manganese tetraboride (space group P4_2/nmc, No. 137), (101) facet
functional: r2SCAN
remark: perhaps lowered by a distortion
E_surf: 1.13 J/m^2

VCr3Si (space group R3m), (10-14) surface
functional: r2SCAN
remark: may be polar
E_surf: 2.51 J/m^2

thorium(IV) nitride (space group I-43d, No. 220), (310) facet
functional: r2SCAN
E_surf: 1.36 J/m^2

thallium arsenic selenide (space group P2_13, No. 198), (211) facet
functional: r2SCAN+rVV10
E_surf: 0.37 J/m^2

PtMgTeO6 (space group P321, No. 150), (03-31) facet
functional: r2SCAN
remark: may be polar
E_surf: 1.60 J/m^2

Zn4Rb3As4Br (space group Amm2, No. 38), (106) facet
functional: r2SCAN
E_surf: 0.32 J/m^2

HgCaSi (space group F-43m, No. 216), (110) facet
functional: r2SCAN+rVV10
E_surf: 0.75 J/m^2

GaAl3N4 (space group Pmn21), (230) surface
functional: r2SCAN
E_surf: 2.35 J/m^2

W2Nb (space group I4/mmm, No. 139), (001) facet
functional: r2SCAN
E_surf: 3.73 J/m^2

FeMn3Ge2 (space group Ibam, No. 72), (010) facet
functional: r2SCAN
E_surf: 0.98 J/m^2

SnTi2O6 (space group Pbcn, No. 60), (010) facet
functional: r2SCAN
E_surf: 1.28 J/m^2

In2HgTe2 (space group P2_1/m, No. 11), (013) facet
functional: r2SCAN+rVV10
remark: perhaps lowered by a distortion
E_surf: 0.36 J/m^2

chalcopyrite zinc tin arsenide (space group I-42d, No. 122), (211) facet
functional: r2SCAN
E_surf: 0.69 J/m^2

zirconium tritelluride (space group Cmcm, No. 63), (130) facet
functional: r2SCAN+D4
remark: perhaps lowered by a distortion
E_surf: 0.13 J/m^2

Bi2OI4 (space group P-1), (110) surface
functional: r2SCAN+rVV10
E_surf: 0.18 J/m^2

PbRbAt3 (space group R3c, No. 161), (11-23) facet
functional: r2SCAN+rVV10
E_surf: 0.20 J/m^2